First-principles data

a-SiO₂ with an OH site density of 4.1 sites/nm², reaction Mo(CO)6 → Mo(CO)5* + CO at a full inhibitor layer of benzotriazole (bound by benzotriazole + OH* → C6H4N3* + H2O; 2.1 per nm²), 1.45 nm² supercell by ωB97M-V//r2SCAN+rVV10 (remark: not checked against measurements; one patch of a glass that a learned potential made; the slab has a lower form) → energy of the transition state with respect to the separated reactants 0.56 eV, activation energy from the adsorbed state 1.34 eV, change in transition-state energy due to the inhibitor (inhibited − uninhibited, most favorable site on each) 0.35 eV, ΔE, separated reactants → adsorbed products 0.08 eV, energy of the separated products relative to the separated reactants 0.31 eV
rs-Al₀.₈₃Sc₀.₁₇N with 16.7 cation% Lu, no applied stress, one SQS realization with cell contents Al₃₂Sc₈Lu₈N₄₈ by r2SCAN meta-GGA (remark: not checked against measurements) → cell length a 4.276 Å
a-GaZnO (Ga:Zn = 5:1), 11 non-hydroxyl O atoms (those within 4 Å of the defect) at interstitial H (charge -1; as a hydroxyl; nearest metals Ga at 2.6 Å, Zn at 2.7 Å, Ga at 3.1 Å, Ga at 3.2 Å and Ga at 3.3 Å) by r2SCAN meta-GGA (remark: not checked against measurements; a learned potential made the glass; metals trap two of the electrons, and in HSE06 such forms are almost never as stable as charge +1; includes a lasting rearrangement of the glass; without the cell's charged background, about 0.2 eV higher per unit of positive charge) → average initial-state O 1s core-level binding energy shift relative to the same atoms in the defect-free structure -0.14 eV
an isolated pair of neutral Ru and Hg atoms, lowest electronic state found, relative to the separate atoms by scalar-relativistic MP2 (remark: not checked against measurements) → energy relative to the separated atoms at R = 2.6 Å -0.217 eV
low-density a-InGaZnO₄ model with ρ = 5.53 g·cm⁻³, O atom (bonded to 1 In and 2 Ga at 1.82 to 2.20 Å), pristine structure from quench run 1 by LAK on r2SCAN geometries (remark: such values missed their lab check; a learned potential made the glass) → ¹⁷O QCC (C_Q) 5.97 MHz
CHCN on Ni(111) by rev-vdW-DF2 → adsorbate net charge from Bader charge analysis -0.83 e, ΔΦ upon adsorption (1 adsorbate per 0.85 nm²) -0.21 eV, harmonic ν_max of the adsorbate 2997 1/cm
aluminum (110) surface, bare before adsorption, with 1.1 × 10¹⁴ H atoms/cm² adsorbed, removal of one surface atom as AlH(g), 0.90 nm² surface cell by rev-vdW-DF2//r2SCAN+rVV10 (remark: not checked against measurements; an upper bound) → energy cost of removal at the easiest site found, with any ligands abstracted from the surface 2.67 eV
B2 rhodium aluminide (Pm3̄m, No. 221), grain-boundary-free, perfectly rough surfaces (p = 0), orientationally averaged by r2SCAN + a Boltzmann size-effect model (remark: not checked against measurements; its bulk resistivity comes from a calculation that missed its lab check) → ρ_film (5 nm, 295 K) 19.6 uOhm cm, ρ_film (10 nm, 295 K) 12.8 uOhm cm, ρ_film (20 nm, 295 K) 8.91 uOhm cm, ρ_film (50 nm, 295 K) 6.19 uOhm cm
the aqueous reaction H3PO4 + Al(OH)2(OAl(OH)2(H2O))(H2O) → P(O)(OH)2(OAl(OH)2(H2O)) + Al(OH)3(H2O), undissociated molecules at 1 mol/L in pure water, no explicit solvent by ωB97M-V/C-PCM//B3LYP-D4 (remark: checked against only a few measurements) → Gibbs free energy change for the reaction at 25 °C 3.6 kJ/mol
interstitial O in a stack of amorphous HfO2 between TiN(111) electrodes with 5.2 more O per nm², 1.3 Å from the electrode's outer plane at interface 1, 8.6×10¹³ per cm² by r2SCAN meta-GGA (remark: one site in one model; the defect moves or rebonds away from this site; includes a wider rearrangement of the stack; not checked against measurements) → ΔEf at the gate-electrode Fermi level, O₂ molecules as reference -5.74 eV
gas-phase dissociative electron attachment e⁻ + MoO(NMe2) → MoO + NMe2⁻ by ωB97M-V//ωB97X-D3(BJ) (remark: not checked against measurements) → thermodynamic threshold (T = 0 K) 3.10 eV
amorphous Si₃N₄ with 4.3×10¹⁴ cm⁻² NH₂ and 4.3×10¹⁴ cm⁻² NH, reaction N-H* + MoF6 → N-MoF5* + HF at a full inhibitor layer of acetic acid (bound by AcOH + NH2* → C2H3O2* + NH3; 4.3 per nm²), 1.16 nm² supercell by rev-vdW-DF2//r2SCAN+rVV10 (remark: not checked against measurements; its edge-sharing tetrahedra may be unusually reactive; one patch of a glass that a learned potential made; the slab has a lower form) → energy of the transition state with respect to the separated reactants 0.76 eV, activation energy from the adsorbed state 1.20 eV, change in transition-state energy due to the inhibitor (inhibited − uninhibited, most favorable site on each) 1.13 eV, ΔE, separated reactants → adsorbed products -0.52 eV, energy of the separated products relative to the separated reactants -0.09 eV